DFT results

compound & symmetry & case & theory & remark & result \\
\hline
cubic Li$_{3}$Bi & Fm$\bar{3}$m & - & PET-OMAD-S (machine-learned potential) & - & lowest optical-branch frequency at the BZ center (negative for an imaginary mode) 164.7 cm-1 \\
NiFePBr & - & sheet & PBEsol & - & lowest optical-branch frequency at the BZ center (negative for an imaginary mode) 86.85 cm-1 \\
Ga2Al2PSb3 & R3m & - & MACE-MPA-0 (machine-learned potential) & - & lowest optical-branch frequency at the BZ center (negative for an imaginary mode) 41.70 cm-1 \\
AgCuAl$_{2}$ & P$\bar{6}$m2 & -1% equibiaxial strain in (0001) & EAM (force field) & doubtful: it relaxed to a cell whose proportions differ from the given one's by over 8% & lowest optical-branch frequency at the BZ center (negative for an imaginary mode) 55.00 cm-1 \\
SnSi2 & I-4m2 & - & r2SCAN & - & lowest optical-branch frequency at the BZ center (negative for an imaginary mode) 70.39 cm-1 \\
fluorite-type CoSi2 & Fm-3m & -0.75% biaxial strain in the (001) plane & PBE & - & lowest optical-branch frequency at the BZ center (negative for an imaginary mode) 317.5 cm-1 \\
HfZrN$_{2}$ & P4/mmm & - & PBE & - & lowest optical-branch frequency at the BZ center (negative for an imaginary mode) 171.5 cm-1 \\
TiSiO4 & F-43m & - & PBE & - & lowest optical-branch frequency at the BZ center (negative for an imaginary mode) 22.93 cm-1; mean clamped-ion dielectric constant 2.600; directionally averaged long-wavelength refractive index 1.612; refractive index difference n$_{e}$ − n$_{o}$ 0.000 \\
MgCd3Zn3O7 & Cm & - & MACE-MPA-0 (machine-learned potential) & - & lowest optical-branch frequency at the BZ center (negative for an imaginary mode) 50.39 cm-1 \\
Hg$_{2}$ZnTe$_{3}$ & Imm2 & - & r2SCAN & - & lowest optical-branch frequency at the BZ center (negative for an imaginary mode) 21.39 cm-1 \\
Si$_{3}$Ge & P$\bar{4}$m2 & - & GFN1-xTB (tight binding) & - & lowest optical-branch frequency at the BZ center (negative for an imaginary mode) 101.5 cm-1 \\
Sn$_{3}$SiC$_{4}$ & P$\bar{4}$3m & -2.4% equibiaxial strain in (001) & PBE & - & lowest optical-branch frequency at the BZ center (negative for an imaginary mode) 137.6 cm-1; mean clamped-ion dielectric constant 9.274; directionally averaged long-wavelength refractive index 3.045 \\